DFT results

| Formula | Case | Method | Remark | Energy of the activated complex relative to the reactant in the gas phase [eV] |
|---|---|---|---|---|
| cleavage of TiF₄* into TiF₃* + F* on an Al₃Ti(110) slab terminated by Al and pre-covered by 5.7 C₂H₅ per nm² | slab cell with a surface area of 1.4 nm² | RPBE//rev-vdW-DF2 | the barrier may be too high, as the path starts above the reactants' lowest state; the saddle has no imaginary mode on a rigid slab; the layer rearranges into a higher form than its reference, and a lower one may exist; any barrier to entering the layer is left out | 2.15 |
| Si₂H₆* dissociation to 2 SiH₃* on Mo(110) pre-covered with 3.6 Br atoms/nm² | slab cell with a surface area of 1.12 nm² | optB88-vdW//rev-vdW-DF2 | the same calculation in rev-vdW-DF2 missed its lab check on clean surfaces' barriers; the barrier may be far too high, as the path may not begin at the reactant's lowest pose; only an estimate, as no saddle converged | -3.10 |
| the reaction CF3CHO* → CF3CO* + H* on Ir(111) precovered with 3.9 N per nm² | 1.03 nm² cell | r²SCAN+rVV10//rev-vdW-DF2 | the same calculation in rev-vdW-DF2 missed its lab check on clean surfaces' barriers; any barrier to entering the layer is left out | -0.99 |
| the reaction Ru(acac)2(CO)2* → Ru(CH3C(O)CHC(CH2)O)(acac)(CO)2* + H* on Ru(0001) precovered with 5.7 NH per nm² | 1.59 nm² cell, acac: acetylacetonate | r²SCAN+rVV10//rev-vdW-DF2 | the same calculation in rev-vdW-DF2 missed its lab check on clean surfaces' barriers; any barrier to entering the layer is left out | -2.85 |